First-principles data

TASK gives the (11-20) facet of lithium barium strontium antimonide Li2BaSrSb2 (space group P-3m1, No. 164) (12.1 Å film) an ionisation energy of 3.46 eV.

HSE06 predicts that the (11-20) facet of rubidium niobium chloride RbNbCl6 (space group R-3m, No. 166) (4.8 Å film) has an ionisation energy of 8.38 eV.

PBEsol gives the (100) facet of magnesium zinc selenide MgZn4Se5 (space group I-4, No. 82) (9.0 Å film) an ionisation energy of 5.75 eV.

PBEsol gives the (110) facet of yttrium aluminum silicide YAlSi (space group I4_1md, No. 109) (4.3 Å film) an ionisation energy of 3.86 eV.

SOGGA predicts that the (010) facet of YbH2O2Cl (space group P2_1/m, No. 11) (3.5 Å film) (remark: 4f levels left out) has an ionisation energy of 6.69 eV.

r2SCAN+rVV10 predicts that the (001) surface of GeO2 (space group C2/m) (10.5 Å film) has an ionisation energy of 8.74 eV.

HSEsol predicts that a neutral Cu vacancy in a sheet of CuSO4 (24-atom cell) has an ionisation energy of 9.37 eV.

r2SCAN+SOC predicts that the (001) facet of La3NPSb (space group P2_1/m, No. 11) (9.2 Å film) has an ionisation energy of 2.87 eV.